| Compound | Symmetry | Theory | Phonon contribution to the Helmholtz free energy (T = 50 K) [meV atom⁻¹] | Phonon contribution to the Helmholtz free energy (T = 100 K) [meV atom⁻¹] | Phonon contribution to the Helmholtz free energy (T = 200 K) [meV atom⁻¹] | Phonon contribution to the Helmholtz free energy (T = 298 K) [meV atom⁻¹] | Phonon contribution to the Helmholtz free energy (T = 600 K) [meV atom⁻¹] | Phonon contribution to the Helmholtz free energy (T = 1000 K) [meV atom⁻¹] |
|---|---|---|---|---|---|---|---|---|
| Ca₂Sb₂Sr | P3̄m1 | r2SCAN+rVV10 | 22 | 16 | -10 | -47 | -205 | -474 |
| BiMgO2F | P4mm | r2SCAN+rVV10 | 58 | 56 | 44 | 24 | -74 | -260 |
| O₅PSnV | P1̄ | r2SCAN+U | 80 | 78 | 69 | 53 | -28 | -190 |
| Ge₅N₂Sr₆ | Pmmn | r2SCAN | 31 | 26 | 5 | -27 | -167 | -412 |
| MgCr5Se8 | F-43m | r2SCAN | 32 | 28 | 10 | -20 | -152 | -387 |
| Ag₂CuPS₄ | I4̄ | r2SCAN | 37 | 32 | 11 | -20 | -156 | -395 |
| Cu₇Ge | Fm3̄m | r2SCAN | 29 | 26 | 7 | -23 | -157 | -395 |
| Ca₂O₁₆Ti₇ | R3̄ | r2SCAN | 72 | 71 | 65 | 52 | -24 | -180 |
| potassium terephthalate | P2₁/c | r2SCAN+rVV10 | 164 | 162 | 155 | 142 | 81 | -41 |
| Ca2BiF | P21/c | r2SCAN+rVV10 | 31 | 26 | 5 | -27 | -167 | -412 |
| cesium praseodymium sulfate | Pnna | r2SCAN | 86 | 83 | 71 | 53 | -37 | -208 |
| SnVO2 | C2/m | r2SCAN+U | 55 | 52 | 40 | 20 | -79 | -268 |
| AcO₁₂Pu₃Tl₂ | R3̄m | r2SCAN | 50 | 46 | 28 | 2 | -117 | -332 |
| B8 barium oxide | - | r2SCAN | 32 | 28 | 8 | -22 | -157 | -395 |
| ordered Mg₀.₅Cd₀.₅S | P3m1 | r2SCAN | 38 | 34 | 17 | -10 | -135 | -359 |
| La₂NiO₆Sn | P2₁/c | r2SCAN+U | 56 | 54 | 44 | 24 | -72 | -257 |
| BaYAgTe2Se | Cmcm | r2SCAN+rVV10 | 18 | 11 | -18 | -59 | -229 | -514 |
| Ga2GeS | I-42d | r2SCAN | 35 | 31 | 13 | -15 | -143 | -373 |
| orthorhombic potassium rhodanide | - | r2SCAN | 73 | 69 | 50 | 23 | -96 | -307 |
| MoO₇Te₂ | P2₁/c | r2SCAN | 68 | 66 | 55 | 36 | -57 | -234 |
| PrZn2Al2 | I4/mmm | r2SCAN | 33 | 29 | 12 | -16 | -146 | -376 |
| CrIr₃ | Pm3̄m | r2SCAN | 31 | 28 | 10 | -18 | -149 | -381 |
| ordered Sn₀.₇₅Ge₀.₂₅O₂ | Immm | r2SCAN | 74 | 73 | 66 | 52 | -26 | -183 |
| Bi12GeO20 | I23 | r2SCAN | 50 | 46 | 29 | 4 | -112 | -323 |
| Al₂Ge₂O₇ | C2/c | r2SCAN | 86 | 85 | 79 | 66 | -4 | -150 |
| yttria | R3̄c | r2SCAN | 58 | 56 | 47 | 30 | -62 | -239 |
| rubidium chlorate | R3m | r2SCAN | 65 | 61 | 43 | 17 | -99 | -307 |
| MoZn₆ | Fm3̄m | r2SCAN | 27 | 23 | 2 | -30 | -171 | -418 |
| CrO₅TiY | Pbam | r2SCAN+U | 72 | 71 | 64 | 51 | -27 | -184 |
| Ce₂N₂Se | P3̄m1 | r2SCAN | 45 | 42 | 28 | 4 | -109 | -317 |
| Ba2Cu2GaF12 | P-1 | r2SCAN | 47 | 45 | 31 | 9 | -100 | -303 |
| Cd₂O₁₂Rb₂S₃ | P2₁3 | r2SCAN | 80 | 76 | 61 | 39 | -63 | -250 |